Calculated properties

According to PET-OMAD-S (machine-learned potential), AgBC₄PN₃ (R3m) (remark: doubtful: the cell and its end members may not have kept one structure) has an energy of mixing ΔE_mix (reference states: AgBC₄N₄ and AgBC₄P₄, both in space group P4̄3m) of -20.37 meV/atom.